Calculated properties

| compound | symmetry | case | functional | result | measured |
|---|---|---|---|---|---|
| chalcopyrite CGSe | I-42d | +0.8% uniaxial strain parallel to [100] | HSE | lattice constant c 11.08 Å; density 5.442 g/cm³; mean distance to the nearest neighbour 2.432 Å; shortest distance from Se to its first shell of neighbours 2.429 Å; longest distance from Se to its first shell of neighbours 2.440 Å; mean transverse strain -0.280 % | unstrained CuGaSe2 (chalcopyrite, I-42d): a = 5.618, c = 11.01 Å (298 K), density 5.57 g/cm³ (298 K) |
| tetragonal NiAuSn | I4/mmm | -1.5% uniaxial strain parallel to [100] | r²SCAN | lattice constant c 12.61 Å; density 12.06 g/cm³; mean distance to the nearest neighbour 2.669 Å; shortest distance from Ni to its first shell of neighbours 2.646 Å; longest distance from Ni to its first shell of neighbours 2.860 Å; mean transverse strain 0.530 % | - |